| Crystal | System | Functional | Remark | Result |
|---|---|---|---|---|
| 4H-silicon carbide | phosphorus interstitial (P_i), 4H polytype, charge +1, no free-carrier scattering, averaged over directions | HSE06 (partly with r2SCAN force constants) + T-matrix and Boltzmann transport | the same calculation in r2SCAN missed its lab check on dopants that give free carriers; the defect's scattering is probably a little low; rough, as it's largely extrapolated to long waves; from a small supercell, whose images affect the defect strongly | lattice thermal conductivity at 300 K (1e21 defects/cm³) 62.1 W/(m K) |
| cubic diamond (carbon) | substitutional molybdenum (Mo_C), charge +1, 1 unpaired electron, no free-carrier scattering, 1e20 defects/cm³ | r2SCAN + T-matrix and Boltzmann transport | this method missed its lab check on dopants that give free carriers; leaves out scattering by the defect's spin or reorientation; rough, as its electronic state depends on the k-points | lattice thermal conductivity at 300 K (free paths limited by boundaries to 20 nm) 58.4 W/(m K); lattice thermal conductivity at 300 K (free paths limited by boundaries to 100 nm) 142 W/(m K); lattice thermal conductivity at 300 K (free paths limited by boundaries to 1000 nm) 233 W/(m K) |